| Crystal | Symmetry | System | Functional | Remark | Migration barrier at a hydrostatic volume change of -1.5% [eV] | Migration barrier at a hydrostatic volume change of +1.5% [eV] | Migration barrier at -2% biaxial strain in the (110) plane in the most favourable orientation [eV] | Migration barrier at +2% biaxial strain in the (110) plane in the most favourable orientation [eV] | Migration barrier at -1% strain under uniaxial stress along [100] in the most favourable orientation [eV] | Migration barrier at +1% strain under uniaxial stress along [100] in the most favourable orientation [eV] |
|---|---|---|---|---|---|---|---|---|---|---|
| Mo | Im-3m | Au migration by the vacancy mechanism, path: the lowest for long-range travel, on Mo's site, paired with a vacancy of Mo | DFT-PBEsol | this method missed its lab check | 1.395 | 1.375 | 1.294 | 1.303 | 1.372 | 1.371 |